Calculated properties

formula; system; functional; remark; result
fluorinated wurtzite ZnO(0001), with 5.6 bridging F per nm²; "C atom (in C3H9Si; bonded to 3 H and Si; one of 3 alike) of reacted SiMe3Cl (split into C3H9FSi (with F from the slab, with no bond to the surface) and Cl (on Zn)), surface coverage 0.92 nm⁻²"; r2SCAN ΔSCF on r2SCAN+rVV10 geometries; "not checked against measurements; the slab has an unscreened polarization field; other products may be lower"; "core-level C 1s binding-energy shift (relative to C bonded to 3 H and Si in gaseous SiMe3Cl) -0.26 eV; initial-state part of the C 1s shift (relative to C bonded to 3 H and Si in gaseous SiMe3Cl) 0.58 eV; final-state (screening) part of the C 1s shift (relative to C bonded to 3 H and Si in gaseous SiMe3Cl) -0.84 eV"
bare Ru(0001); "C atom (bonded to 3 H and B, and to Ru of the surface; one of 3 alike) of intact adsorbed BMe3, coverage 0.99 per nm²"; r2SCAN ΔSCF on r2SCAN+rVV10 geometries; not checked against measurements; "core-level C 1s binding-energy shift (relative to C bonded to 3 H and B in gaseous BMe3, after adding the adsorbate-free surface's work function) -1.16 eV; initial-state part of the C 1s shift (relative to C bonded to 3 H and B in gaseous BMe3, after adding the adsorbate-free surface's work function) 1.91 eV; final-state (screening) part of the C 1s shift (relative to C bonded to 3 H and B in gaseous BMe3, after adding the adsorbate-free surface's work function) -3.07 eV"
clean (001) face of HfO₂ in the monoclinic phase; "C atom (bonded to 3 H and C; 2.1 Å above the adsorbate-free surface's top heavy atom; one of 2 alike) of intact adsorbed AlEt3, surface coverage 0.95 nm⁻²"; PBEsol ΔSCF on r2SCAN+rVV10 geometries; "not checked against measurements; the surface is metastable, as it has a lower form; at best metastable, as a reacted form is lower"; core-level C 1s binding-energy shift (relative to C bonded to 3 H and C in gaseous AlEt3) -0.62 eV
(2×1)-reconstructed Si(100) surface with one Si–OH and one Si–H per dimer, all Si–OH on the same side of the row; "C atom (in C6H19AlN3; bonded to 3 H and N; C-N 1.48 Å; one of 2 alike) of reacted Al(NMe2)3 (turned into C6H19AlN3 (with H from the slab, on O)), surface coverage 0.85 nm⁻²"; PBEsol ΔSCF on r2SCAN+rVV10 geometries; "not checked against measurements; the surface is metastable, as it has a lower form; other products may be lower"; core-level C 1s binding-energy shift (relative to C bonded to 3 H and N in gaseous Al(NMe2)3) 0.04 eV
gaseous acetone; C atom (bonded to O and 2 C), one molecule in free space; all-electron r2SCAN ΔSCF on r2SCAN+rVV10 geometries; -; core-level C 1s binding-energy shift (relative to C bonded to 4 H in gaseous CH4) 2.83 eV
clean (1̄11) face of ZrO₂ in the monoclinic phase; C atom (bonded to 2 H, C and Zn) of intact adsorbed ZnEt2, surface coverage 0.75 nm⁻²; HSE06 ΔSCF on r2SCAN+rVV10 geometries; not checked against measurements; core-level C 1s binding-energy shift (relative to C bonded to 2 H, C and Zn in gaseous ZnEt2) -0.75 eV
SiO₂(101) (α-cristobalite, OSiMe3: 2.4 nm⁻², OH: 2.4 nm⁻²); "C atom (in a molecule with no bond to the surface; bonded to 3 H and C; C-C 1.54 Å; one of 5 alike) of intact adsorbed 2,2,6,6-tetramethyl-3,5-heptanedione (enol), surface coverage 0.61 nm⁻²"; HSE06 ΔSCF on r2SCAN+rVV10 geometries; "not checked against measurements; one of several forms of this termination"; core-level C 1s binding-energy shift (relative to C bonded to 3 H and C in gaseous Hthd, a weighted mean over 6 such atoms) -0.20 eV
bare Cu(111) surface; "C atom (bonded to O and Co, and to Cu of the surface; one of 4 alike) of intact adsorbed Co2(CO)8, surface coverage 1.14 nm⁻²"; RPBE ΔSCF on r2SCAN+rVV10 geometries; "not checked against measurements; at best metastable, as a reacted form is lower"; core-level C 1s binding-energy shift (relative to C bonded to O and Co in gaseous Co2(CO)8, a mean over 6 such atoms, after adding the adsorbate-free surface's work function) -3.09 eV
4H-SiC(0001) surface functionalized with one OH at each top-layer Si site; "C atom (bonded to 3 H and C; one of 2 alike) of intact adsorbed AlMe2(OiPr), surface coverage 1.02 nm⁻²"; HSE06 ΔSCF on r2SCAN+rVV10 geometries; "not checked against measurements; an idealized termination"; core-level C 1s binding-energy shift (relative to C bonded to 3 H and C in gaseous AlMe2(OiPr)) -0.83 eV
β-Si₃N₄(101̄0) (4.5 NH₂/nm², 4.5 NH/nm²); "C atom (in C6H18HfN3; bonded to 3 H and N; one of 6 alike) of the adsorbed product of the step N-H* + Hf(NMe2)4 → N-Hf(NMe2)3* + HNMe2, surface coverage 0.76 nm⁻²"; PBEsol ΔSCF on r2SCAN+rVV10 geometries; "not checked against measurements; the product may have lower forms"; core-level C 1s binding-energy shift (relative to C bonded to 3 H and N in gaseous Hf(NMe2)4, a mean over 8 such atoms) -1.47 eV
clean TiN(100) surface; "C atom (bonded to 3 H and C; one of 2 alike) of intact adsorbed iPrOH, surface coverage 0.86 nm⁻²"; PBEsol ΔSCF on r2SCAN+rVV10 geometries; "not checked against measurements; the hole is probably overscreened in this small cell"; core-level C 1s binding-energy shift (relative to C bonded to 3 H and C in gaseous iPrOH, a mean over 2 such atoms, after adding the adsorbate-free surface's work function) -1.54 eV
bare Ge(100), with buckled dimers (p(2×2)); "C atom (bonded to 3 H and C; one of 2 alike) of intact adsorbed AlMe2(OiPr), coverage 0.78 per nm²"; r2SCAN ΔSCF on r2SCAN+rVV10 geometries; not checked against measurements; "core-level C 1s binding-energy shift (relative to C bonded to 3 H and C in gaseous AlMe2(OiPr)) -0.84 eV; initial-state part of the C 1s shift (relative to C bonded to 3 H and C in gaseous AlMe2(OiPr)) 0.79 eV; final-state (screening) part of the C 1s shift (relative to C bonded to 3 H and C in gaseous AlMe2(OiPr)) -1.63 eV"
clean NiAl(110) surface; "C atom (bonded to H, 2 C and Mg; one of 5 alike) of adsorbed MgCp2 (with a ligand detached from its metal), surface coverage 1.08 nm⁻²"; RPBE ΔSCF on r2SCAN+rVV10 geometries; "not checked against measurements; partly dissociated, with a bond stretched by over 18%"; core-level C 1s binding-energy shift (relative to C bonded to H, 2 C and Mg in gaseous MgCp2, after adding the adsorbate-free surface's work function) -1.07 eV
bare Mo(110) surface; C atom (bonded to 3 H and O) of intact adsorbed Hf(MeCp)2Me(OMe), surface coverage 0.65 nm⁻²; r2SCAN ΔSCF on r2SCAN+rVV10 geometries; "not checked against measurements; partly dissociated, with a bond stretched by over 18%; at best metastable, as a reacted form is lower"; "core-level C 1s binding-energy shift (relative to C bonded to 3 H and O in gaseous Hf(MeCp)2Me(OMe), after adding the adsorbate-free surface's work function) -0.60 eV; initial-state part of the C 1s shift (relative to C bonded to 3 H and O in gaseous Hf(MeCp)2Me(OMe), after adding the adsorbate-free surface's work function) 1.79 eV; final-state (screening) part of the C 1s shift (relative to C bonded to 3 H and O in gaseous Hf(MeCp)2Me(OMe), after adding the adsorbate-free surface's work function) -2.39 eV"
bare (111) slab of bixbyite-phase In₂O₃; "C atom (in CHO2; bonded to H and 2 O) of reacted HCOOH (split into CHO2 (on In) and H (on O)), surface coverage 0.56 nm⁻²"; PBEsol ΔSCF on r2SCAN+rVV10 geometries; "not checked against measurements; other products may be lower; less sure, as electrons probably drifted into a level that the hole pulls down"; core-level C 1s binding-energy shift (relative to C bonded to H and 2 O in gaseous HCOOH) -1.90 eV
bare W(110) surface; "C atom (bonded to 2 H and 2 C; C-C 1.52 Å) of intact adsorbed BuSH, surface coverage 0.88 nm⁻²"; PBEsol ΔSCF on r2SCAN+rVV10 geometries; "not checked against measurements; at best metastable, as a reacted form is lower; the hole is probably overscreened in this small cell; a charge-transfer final state, so the main line may lie higher"; core-level C 1s binding-energy shift (relative to C bonded to 2 H and 2 C in gaseous BuSH, 1.52 and 1.53 Å from its heavy neighbours, after adding the adsorbate-free surface's work function) -0.81 eV